Calculated properties

Calculations on the reaction [WO₃(OH)]⁻(aq) + C₂H₄O₃(aq) ⇌ [WO₂(C₂H₂O₃)(OH)(H₂O)]⁻(aq) (ligand, in any protonation state: glycolate) with r2SCAN-D4/SMD//B3LYP-D4 with 12 explicit outer waters (remark: not checked against measurements, and ωB97M-V/SMD's mean absolute error on binding constants is 2.5 log units) yield a logarithm of the equilibrium constant (log_10 K) at 25 °C of 7.3. Calculations on an individual Fe adatom at the Ir(111) B-step with triangular microfacets with transition-state theory on RPBE with r2SCAN+rVV10's prefactor (remark: the same calculation in r2SCAN+rVV10 missed its lab check on barriers) yield a step-edge diffusion hop rate per path along the lower side of the step at 25 °C of 4200 s⁻¹, a step-edge diffusion hop rate per path along the lower side of the step at 100 °C of 250000 s⁻¹, a step-edge diffusion hop rate per path along the lower side of the step at 250 °C of 2.6e+07 s⁻¹ and a step-edge diffusion hop rate per path along the lower side of the step at 400 °C of 3.4e+08 s⁻¹. With HISS, we obtain for the vacancy-Si pair (V_N–Si_Al) in 2H-aluminum nitride (spin magnetic moments of 0 and 1 μB in charge states -2 and -3, respectively) (remark: one charge is never the lowest (negative U); such values missed their lab check) a vertical photoionization energy for electron emission from charge state -3 of 2.23 eV and a vertical photoluminescence energy for hole capture at charge -3 of 4.39 eV. With r²SCAN, we obtain for an La atom inserted into amorphous Y₂O₃ (for q = +3, averaged over cells with only the lowest-energy site of each counted) (remark: this method missed its lab check; a learned potential made the glass) a nearest-neighbour distance from La of 2.27 Å. With r2SCAN on r2SCAN+rVV10 geometries, we obtain for an N atom (bonded to 2 C and Si, and to Cu of the surface; one of 2 alike) of intact adsorbed SiMe2(NMe2)2 on clean Cu(100) (adsorption density 0.99 nm⁻²) a Bader charge on N in the ground state of -1.47 e. Calculations on a substitutional Ta impurity at the Si site in zincblende SiGe (an ordered alloy, charge 0, spin 1/2, about D2d symmetry, nucleus: Si with 4 Ge at 2.40 Å, 3.95 Å from the atom with the most spin, mean of 4 alike) with HSE06 (remark: the isotropic part lacks core polarization) yield an isotropic hyperfine interaction with the ²⁹Si nucleus of -1.28 MHz and an anisotropic ²⁹Si hyperfine constant b (A∥ = a + 2b) of 0.25 MHz. Calculations on the ligand transfer Cl* + Si(CH3)3(NMe2) → NMe2* + SiCl(CH3)3, which hands NMe2 to a top Mg atom (originally bonded to 5 Cl) on (101̄4) MgCl₂ surface (1.56 nm² supercell) with r2SCAN+rVV10 (remark: this method missed its lab check on barriers; includes a rearrangement after desorption) yield an effective barrier including desorption, defined as the largest rise from any state to a later state of 2.34 eV. Calculations on B–Cl bond scission of BCl* to B* + Cl* over Rh(100) with harmonic transition-state theory on r2SCAN+rVV10//rev-vdW-DF2 (remark: the same calculation in rev-vdW-DF2 missed its lab check on barriers; the saddle has no imaginary mode on a rigid slab) yield a decadic logarithm of the forward rate coefficient in s⁻¹ at 200 °C of 10.6, a decadic logarithm of the forward rate coefficient in s⁻¹ at 300 °C of 10.9, a decadic logarithm of the forward rate coefficient in s⁻¹ at 400 °C of 11.1 and a common logarithm of the rate constant of the back reaction in s⁻¹ per site, at 300 °C and unit coverages of 2.8. Calculations on the etch step (*O)3SiF + HCl(g) → (*O)2SiClF + *OH (HCl breaking the Si-O back bond; once the site has reacted with 1 HF) on clean α-quartz SiO₂(0001) with siloxane-bridge termination (cell area 1.44 nm²) with transition-state theory on r2SCAN+rVV10 (remark: this method missed its lab check on barriers) yield a log₁₀[r(1 Torr, 25 °C)/s⁻¹] for reaction from the gas phase (r per free site) of -17.2, a log₁₀[r(1 Torr, 250 °C)/s⁻¹] for reaction from the gas phase (r per free site) of -8.9, a log₁₀[r(1 Torr, 600 °C)/s⁻¹] for reaction from the gas phase (r per free site) of -4.4, a log10 k (k in s⁻¹, reaction from the adsorbed state, 25 °C) of -11.9 and a log10 k (k in s⁻¹, reaction from the adsorbed state, 250 °C) of -2.2. Calculations on gaseous HfCpCl3 (name: trichloro(cyclopentadienyl)hafnium) with G0W0@ωB97X-D3(BJ)//ωB97X-D3(BJ) (remark: not checked against measurements) yield a binding energy of the occupied level numbered 1 from the HOMO, degenerate sets counted once of 10.0 eV, a binding energy of the occupied level numbered 2 from the HOMO, degenerate sets counted once of 11.3 eV, a binding energy of the occupied level numbered 3 from the HOMO, degenerate sets counted once of 11.7 eV, a binding energy of the occupied level numbered 4 from the HOMO, degenerate sets counted once of 12.2 eV, a binding energy of the occupied level numbered 5 from the HOMO, degenerate sets counted once of 12.7 eV and a binding energy of the occupied level numbered 6 from the HOMO, degenerate sets counted once of 14.2 eV. Calculations on Al(CH₃)* + H* → CH₄* + Al* on NiAl(100) (Al termination) with RPBE//rev-vdW-DF2 yield an Ea relative to separately adsorbed reactants of 1.97 eV. With ωB97M-V//ωB97X-D3(BJ), we obtain for SnCl₃F + HF → SnCl₂F₂ + HCl (gas-phase protonolysis) a reaction enthalpy ΔHr (298 K) of 30.9 kJ mol⁻¹, a Gibbs free energy of reaction at 100 °C and 1 bar of 28.1 kJ mol⁻¹, a Gibbs free energy of reaction at 200 °C and 1 bar of 27.3 kJ mol⁻¹, a Gibbs free energy of reaction at 300 °C and 1 bar of 26.4 kJ mol⁻¹ and a Gibbs free energy of reaction at 400 °C and 1 bar of 25.6 kJ mol⁻¹. With r²SCAN, we obtain for Sb migration by the vacancy mechanism in Mo3Al [Pm-3n] (starting from Sb on Mo's site and a vacancy of Mo, whose lowest pair has Sb moved to Al's site) a μ(Sb) in the lowest-energy state of 0 μ_B, a ΔV_rel (ground state) of 1.8 Å³, a closest Sb-Al contact in the lowest-energy structure of 2.77 Å and a closest Sb-Mo contact in the lowest-energy structure of 2.78 Å. With r²SCAN, we obtain for an N dangling bond (backed by two Ga and one Al) near the interface of SiO₂ on the polar faces of Al₀.₂₅Ga₀.₇₅N (0.8 Å into the Al0.25Ga0.75N from interface 2, the N face, (000-1), of Al0.25Ga0.75N against SiO2, total charge 0, reaction: N-H + H′2 → N-H′ + HH′) (remark: one path at one site in one model; not checked against measurements) an E(initial) w.r.t. isolated passivated site (q = 0) + gas-phase H₂ of -0.03 eV, a transition state (TS) energy with the non-interacting neutral passivated defect and H₂ gas molecule as the reference of 2.14 eV and a final-state energy EFS measured from the neutral passivated site and gas-phase H₂ at infinite separation of -0.03 eV. With r2SCAN+rVV10 with PBEsol's Born charges and ε∞, we obtain for perovskite CaTiO₃ with 2 K on the Ca site and 1 O vacancy in 8 formula units (most stable configuration found, fully relaxed, Pm symmetry, pseudocubic a ≤ b ≤ c, clamped single-domain values at 0 K) (remark: this method missed its lab check; the perovskite cell's tilts and polarity may come from its cation order; the cell is polar, so this may be a frozen ferroelectric's response; r2SCAN+rVV10 overestimates undoped CaTiO3's permittivity) a dielectric constant along a between fields of ±1 MV/cm of 156, an electric-field-induced polarisation in the a direction at 1 MV/cm of 13.76 μC cm⁻² and an energy-storage density W at E = 1 MV/cm (E ∥ a) of 4.76 J/cm³. Calculations on an O vacancy with added H near the interface of HfO2/SiO2 on Si(001) (0.1 Å into the amorphous SiO2 from interface 1, the upper (001) face of Si against SiO2) with HISS (remark: one site in one model; not checked against measurements) yield a passivation reaction energy referenced to molecular H₂ (EF at Si mid-gap, negative = exothermic) of 0.60 eV. With r2SCAN+rVV10, we obtain for initially unpassivated silver (111) surface with fluorine adsorbed to an areal density of 27.8 atoms/nm² (0.86 nm² supercell) (remark: a rebuilt layer, which a real surface needn't reach; this method missed its lab check on level shifts) an electron work function of 5.79 eV and a ΔΦ relative to the unmodified surface of 1.28 eV. With ωB97M-V/C-PCM//B3LYP-D4, we obtain for the aqueous cleavage of the Si-H bond of SiH-H on an edge of a ten-atom cage cut from silicon and capped with H, as on a (100) face (a cluster model of silicon) by acid hydrolysis with H3O⁺ (3 further explicit waters, etchant at 1 mol/L, direct path with no adduct) (remark: this method missed its lab check; probably too high, as the hydronium must stay beside the bond) a G(reactant complex) − G(separated reactants) at 25 °C of 43.0 kJ mol⁻¹, a relative Gibbs free energy of the TS for Si–O formation, Si–H cleavage and 2 H transfers at 25 °C (separated reactants = 0) of 140.6 kJ mol⁻¹ and a free energy of the product complex with respect to the isolated reactants at 25 °C of -3.8 kJ mol⁻¹. Calculations on a suspended (011̄2)-oriented film, 0.63 nm in thickness, of Pt₂Al₃ [P3̄m1, #164] (9 atomic layers thick, [21̄1̄0] transport direction, T = 300 K) with r²SCAN (remark: not checked against measurements) yield a G_ball/W (ΔEF = -0.2 eV) of 4.72 G₀/nm, a G_ball/W (ΔEF = -0.1 eV) of 4.80 G₀/nm, a G_ball/W (ΔEF = +0.1 eV) of 3.91 G₀/nm and a G_ball/W (ΔEF = +0.2 eV) of 3.49 G₀/nm. With r2SCAN with HSE06 band edges, we obtain for interstitial Mn in MgAl2O4 spinel [Fd-3m] (with the pure elements as reservoirs) (remark: a lower state may be missing; not checked against measurements) a defect formation energy with EF halfway between the VBM and CBM of 3.52 eV and a preferred defect charge q with the electron chemical potential at mid-gap of 2 e. Calculations on a Si atom (in Cl3Si; bonded to 3 Cl, and to Zr of the surface) of the adsorbed product of the step SiCl3* → SiCl2* + Cl* (earlier: Si2Cl6 dissociates at its bond to SiCl3; SiCl3 = trichlorosilyl) on bare monoclinic ZrO2(-111) (coverage 0.75 per nm²) with HSE06 ΔSCF on r2SCAN+rVV10 geometries (remark: its lab check passed, but had no case like this; the product may have lower forms) yield a Si 2p3/2 core ionization energy (relative to the vacuum level of the surface with no adsorbate, calibrated using one experimental peak) of 106.56 eV. Calculations on a substitutional Fe impurity at the Si site in 3C-silicon carbide (spin magnetic moments of 4 and 5 μB in charge states 0 and -1, respectively) with HISS yield a mass-weighted structural difference ΔQ = (Σ mi ΔR_i²)^½ between charge states 0 and -1 of 0.65 amu^½ Å and a ΔR_max between charge states 0 and -1 of 0.05 Å. With HSE06-D3(BJ)//r2SCAN+rVV10, we obtain for the etch step (*Ge)GeF3 + HF(g) + HF(g) → *GeH + GeF4(g) + HF(g) (HF breaking the last Ge-Ge back bond, with a second HF as the proton's relay; once the site has reacted with 2 HF) on (111)-oriented germanium in which every top surface atom carries one H atom (cell area 1.25 nm²) (remark: not checked against measurements; may include the relief of strain in an etched pit; other bonds change too; the product probably lies well above its usual form) a ΣE(isolated products) − ΣE(isolated reactants) of 1.41 eV. Calculations on a substitutional Cr impurity at the Ti site in anatase titanium dioxide [I4₁/amd, #141] (spin magnetic moments of 1 and 2 μB in charge states +3 and +2, respectively) with HISS (remark: the same atoms are lower as another defect; the spin is unsure; the host also self-traps holes; such values missed their lab check) yield an E_opt (vertical), hole photoionization to the valence band from charge +3 of 1.98 eV.